First-principles data

Calculations on As4BeCdSn2 (I-4, tetragonal) with r²SCAN+rVV10 yield a G of 34 GPa and an E-modulus of 87 GPa.

With r2SCAN meta-GGA, we obtain for Cu2LiPS4 (Pmn21, orthorhombic) a G of 29 GPa and an E-modulus of 75 GPa.

With r2SCAN meta-GGA, we obtain for BiO9Ta3 (Pnma, orthorhombic) a G of 102 GPa and an E-modulus of 253 GPa.

Calculations on Cu3Au-type TiZn3 with r2SCAN meta-GGA yield a G of 45 GPa and an E-modulus of 119 GPa.

Calculations on Ba2N3Ta (C2/c, monoclinic) with r²SCAN+rVV10 yield a G of 32 GPa and an E-modulus of 84 GPa.

With DFT (PBEsol), we obtain for Cu4Ge4Nd3 (Immm, orthorhombic) a G of 64 GPa and an E-modulus of 159 GPa.

Calculations on BiInTe2 (R3m, rhombohedral) with DFT (PBEsol) yield a G of 15 GPa and an E-modulus of 39 GPa.

Calculations on Y24Cu7VO48 (P1) with r²SCAN+U yield a G of 68 GPa and an E-modulus of 177 GPa.